crystal & system & functional & greatest force pulling the F back [eV/Å] & rise of the F at the greatest force [Å] & angle of its flight from the normal (as the F comes clear) [degrees] & kinetic energy of its lateral motion (as the F comes clear) [eV] & kinetic energy of the slab (as the F comes clear) [eV] & largest displacement in the slab (as the F comes clear) [Å] \\
\hline
Si(110):H (1 H per top Si) + 4.8 HF/nm² & recoil ejection of F from the surface, 8.576 eV primary knock-on atom F in the topmost position, 1 F–Si bond to the slab, directed along the normal toward vacuum, 1.25 nm² cell, 0 K, one simulation & r2SCAN molecular dynamics & 4.55 & 0.45 & 18 & 0.14 & 0.54 & 0.77 \\
initially bare diamond(100), with symmetric dimers (2×1), then modified (added F: 15.8 per nm²) & recoil ejection of F from the surface, 5.482 eV primary knock-on atom F in the topmost position, 1 F–C bond to the slab, directed along the normal toward vacuum, 1.01 nm² cell, 0 K, one simulation & r2SCAN molecular dynamics & 4.81 & 0.44 & 27 & 0.06 & 0.32 & 0.23 \\